Calculated properties

* trigonal Co3Ag4Cu5 (#156): rVV10 magnetic moment 0.4 μB per atom
* famatinite Cu3SbS4 (I-42m), -1.6% uniaxial strain along [110]: r²SCAN lattice constant a 5.328 Å, lattice constant c 10.85 Å, density 4.752 g/cm³, mean distance to the nearest neighbour 2.302 Å, shortest distance from S to its first shell of neighbours 2.283 Å, longest distance from S to its first shell of neighbours 2.439 Å; vs measured: unstrained Cu3SbS4 (I-42m): a = 5.38 Å (298 K); unstrained Cu3SbS4 (famatinite, I-42m): density = 4.66 g/cm³
* tetragonal CsK3S2 (#115): optB88-vdW electron effective mass 0.35 electron masses
* Ru21B6Sn2 (Fm-3m): PBEsol density of states within about 0.4 eV of the Fermi level 1.051 states/eV per atom
* trigonal AuNi2InSb (#156): PET-OMat-S (machine-learned potential) elastic constant C44 35.54 GPa, Poisson's ratio (Hill average) 0.358, longitudinal speed of sound in a polycrystal 3.862 km/s, transverse speed of sound in a polycrystal 1.817 km/s, elastic Debye temperature 234.6 K
* Na2AlH5 (P4/mmm), +1.2% biaxial strain in the (110) plane: SevenNet-0 (machine-learned potential) volume 12 Å³ per atom
* trigonal BaMgAg2V2O8 (#147), uniaxial strain ∥ [0001]: -1.6%: PBE0 calculated smallest direct gap 5.436 eV
* tetragonal SnSe3 (#129): PET-OMat-S (machine-learned potential) shear modulus (Hill average) 15.49 GPa, Young's modulus (Hill average) 40.80 GPa, elastic constant C11 93.01 GPa, elastic constant C12 52.52 GPa, elastic constant C13 24.19 GPa, elastic constant C33 28.48 GPa
* monoclinic BaAgN (#15), uniaxial strain ∥ [010]: +1.2%: PET-MAD-S 1.6 (machine-learned potential) volume 23 Å³ per atom
* BaTiSe3 (P3m1): r²SCAN electron effective mass 0.94 electron masses
* cubic Sc2Sn2O7 (#227): r²SCAN density 5.614 g/cm³, mean distance to the nearest neighbour 2.078 Å, lattice constant a 10.13 Å, mean distance from the Sn site to its 6 nearest neighbours 2.035 Å
* orthorhombic IrRu5 (#65), at 12 GPa: PBEsol volume 13 Å³ per atom